DFT results

Q: What does r2SCAN give for the recoil ejection of HfCl3 from the surface of bare amorphous HfO2 plus 5.0 HCl/nm² (HfCl3 with its shared ligands kicked outward normal to the surface, its Hf bonded to 3 surface O atoms and its Cl atoms making 2 bonds to surface Hf, Hf 2.27 Å under the uppermost atom, 1.19 nm², 0 K) (remark: a learned potential made the glass)?
A: The average QTAIM charge of the O atoms directly bonded to it before the impulse is -1.31 e.